## cubic HgYb [No. 221], Va_Yb^× defect, supercell size: 32 atoms
optPBE-vdW results
remark: doubtful
density of states within about 0.4 eV of the Fermi level: 0.575 states/eV per atom